| crystal | space group | case | method | remark | result |
|---|---|---|---|---|---|
| As4 Be1 Ge1 Si1 Zn1 | #5 | chemically ordered, C2 | hybrid DFT (HSE06) | - | energy relative to the I-4 order -3.918 meV/atom |
| Ag5 Co1 Fe3 Ni1 | #6 | - | DFT (r2SCAN) | - | magnetic moment 1.15 μB/atom |
| Sc4Sb2PTe | P4/mmm | - | PET-OMAD-S (machine-learned potential) | - | formation energy -1.13 eV/atom |
| C4H9NO4Se | #7 | +1.6% (001) biaxial strain, out-of-plane dimension fixed | HSE06+D3(BJ) | - | calculated band gap 5.15 eV |
| Ba1 Pd5 | #216 | - | mBEEF | - | density of states within about 0.2 eV of the Fermi level 0.722 states/eV per atom |
| ScZr3Cu4 | P4/mmm | - | DFT (r2SCAN) | - | volume 17.2 Å³/atom |
| Ni3Pt4Cu | P4/mmm | +3% uniaxial strain along [001] | EAM (force field) | - | volume 12.7 Å³/atom |
| B2 O9 S2 | #5 | +1.5% (001) biaxial strain, out-of-plane dimension fixed | rev-vdW-DF2 | - | electron effective mass 0.68 m_e |
| Ga7N2P5 | I-4m2 | - | DFT (r2SCAN) | - | hole mass (harmonic mean over directions) 0.228 m_e |
| Ga1 Hf1 N4 Zr2 | #10 | constrained to the ScHfZr2N4 lattice | SevenNet-l3i5 (machine-learned potential) | - | bulk modulus 217 GPa |
| C2H4N2NiSe4 | #14 | - | rVV10 | - | formation energy 0.01 eV/atom |
| Be2Cd3Se3Te2 | R3m | - | DFT (r2SCAN) | - | formation energy -0.60 eV/atom |
| Al1 Cu1 Pt1 Ti1 | #216 | - | SevenNet-0 (machine-learned potential) | doubtful: it relaxed to a cell whose proportions differ from the given one's by over 8% | volume 14.4 Å³/atom |
| Hf4BP3 | Pm-3m | at 3 GPa | hybrid DFT (HSE06) | - | density of states within about 0.2 eV of the Fermi level 0.222 states/eV per atom |
| Ce5 Ir1 La1 Se2 | #38 | - | hybrid DFT (HSE06) | - | density of states within about 0.2 eV of the Fermi level 0.769 states/eV per atom |
| C4H9N | #14 | [100], [010] shear strain component = +2.25% | rVV10 | doubtful: the cell may not be fully relaxed | hole mass (harmonic mean over directions) 3.054 m_e |
| ScO2 | C2/m | -2.4% biaxial strain in the (001) plane | DFT (PBEsol) | - | electron effective mass 1.44 m_e |
| Ca2 Co1 Zn2 | #71 | - | PET-OMat-S (machine-learned potential) | without LO-TO splitting | highest zone-center phonon 239 cm-1 |
| Co1 La1 Sn4 | #63 | constrained to the LaCoIn4 lattice | DFT (r2SCAN) | - | mean distance to the nearest neighbour 2.739 Å; mean distance from the Sn site to its first shell of neighbours 3.079 Å |
| Co1 Gd1 Pb1 Si2 | #5 | - | hybrid DFT (HSE06) | - | density of states within about 0.4 eV of the Fermi level 0.291 states/eV per atom; spin polarisation near the Fermi level 2.97 %; largest spin moment on one atom 7.112 μB |
| Pu1 Sn2 | #65 | - | DFT (PBEsol) | - | magnetic moment 0.00 μB/atom |
| Bi3 In1 S6 | #160 | - | rev-vdW-DF2 | - | electron effective mass 0.21 m_e |
| Mg1 Mn1 Si1 | #129 | - | DFT (PBEsol) | - | lowest optical phonon at the zone centre (negative if imaginary) 179.9 cm⁻¹ |
| Ca1 Zn1 | #63 | - | WC | doubtful | mean Fermi velocity 4.529 10⁵ m/s |